Calculated properties

[HSE06+D3] PtSn2S3Se3 [P3m1, trigonal], at 1.5 GPa: mean atomic volume = 21.9 A^3/atom
[HSE06+BSE] zinc-blende BeS [F-43m], +1.5% biaxial strain in the (111) plane: n_BSE(589 nm) = 2.506
[DFT (PBEsol)] Ga2IrLa [Cmcm, orthorhombic]: near-Fermi-level density of states (DOS, window half-width ≈ 0.2 eV) = 0.657 states/eV per atom, arithmetic mean of the Voigt and Reuss shear moduli = 25.43 GPa, VRH Young's modulus = 70.55 GPa, Poisson's ratio ν_H in the Hill approximation = 0.387, polycrystalline longitudinal sound velocity = 3.792 km/s, speed of sound (shear waves, polycrystal) = 1.629 km/s
[DFT (r2SCAN)] TlAuI4 [C2/m, monoclinic], at 2 GPa: unit-cell edge length a = 7.901 Å, lattice constant b = 13.69 Å, c = 4.292 Å, density = 6.833 g/cm3, average nearest-neighbor distance = 2.789 Å, minimum first-shell distance around I = 2.649 Å
[MACE-MPA-0 (machine-learned potential)] Sr4Sn3Si [Pmm2], -1.5% uniaxial strain along [001]: elastic strain energy = 1.550 meV/atom, uniaxial stress (+ tensile, − compressive) = -1.007 GPa
[PET-OMat-S+D3(BJ) (machine-learned potential)] ordered Ru2Si1.5Ge1.5 [C222, orthorhombic]: formation energy from the elements = -0.48 eV/atom
[hybrid DFT (HSE06)] Mn4Ti6ZrHf [I4/mmm, tetragonal], at 5 GPa: theoretical energy band gap = 0.00 eV
[rev-vdW-DF2] PoBiBr [P3m1, trigonal], +3% uniaxial strain along [11-20]: electron band mass = 0.12 m₀